First-principles data

| crystal | symmetry | system | theory | remark | result |
|---|---|---|---|---|---|
| trigonal Cr₂InCl₆(11-20) surface | P-31m, trigonal | film thickness 6.2 Å | r2SCAN | - | ionization energy 5.77 eV |
| orthorhombic Mg₃PdAu(010) surface | Cmcm, orthorhombic | film thickness 7.9 Å | PBEsol | doubtful | near-Fermi-level density of states (DOS, window half-width ≈ 0.2 eV) 0.293 states/eV per atom |
| hexagonal ScPd₆Sn₂ | P-62m, hexagonal | neutral oxygen interstitial (Oᵢ), pure-element reservoirs, 27-atom supercell | HSE06 | doubtful: it includes the strain energy of another functional's geometry | defect formation enthalpy ΔHf -1.05 eV |
| K2CuCoH6 | P-3m1 | - | r2SCAN | - | effective mass of electrons 0.84 mₑ |
| tetragonal SrAgTeF(100) surface | P4/nmm, tetragonal | film thickness 4.3 Å | HSE06 | - | calculated Eg 1.59 eV |
| hexagonal Nb₄AgSnC₂ | P-6m2, hexagonal | - | r2SCAN+D3(BJ) | - | atomic volume 15.3 A^3/atom |
| orthorhombic Sc₅Co₂As | Fmmm, orthorhombic | lead substitutional on arsenic (PbAs), 1-in-4 replacement | HSE06 | - | substitutional energy 1.76 eV |
| tetragonal CaFeNiAs₂(100) surface | I-4m2, tetragonal | film thickness 7.9 Å | WC | not the ground state | near-Fermi-level density of states (DOS, window half-width ≈ 0.2 eV) 0.756 states/eV per atom; spin polarization P close to the Fermi level -11.82 %; largest local magnetic moment (spin contribution) 2.399 μ_B |